Calculated properties

Formula  Symmetry  Method  Result
orthorhombic CsI4K2Li  Cmcm  r2SCAN+rVV10  mean net atomic charge of Cs from Bader analysis 0.83 e; mean net atomic charge of K from Bader analysis 0.82 e; mean net atomic charge of Li from Bader analysis 0.89 e; mean net atomic charge of I from Bader analysis -0.84 e
monoclinic SnTe5Y6  C2/m  r2SCAN+rVV10  mean net atomic charge of Y from Bader analysis 1.65 e; mean net atomic charge of Sn from Bader analysis -2.13 e; mean net atomic charge of Te from Bader analysis -1.56 e